Simulation summary

Crystal & Method & Distance to the nearest Ta atom (at its lowest site) [Å] & Height above the clean surface's outermost atom (at its lowest site) [Å] & Bader charge (at its lowest site) [e] & Magnitude of its Hirshfeld spin moment (at its lowest site) [μB] \\
\hline
isolated Ru adatom on Ta(110) & r2SCAN+rVV10 & 2.41 & 1.70 & -1.00 & 0.00 \\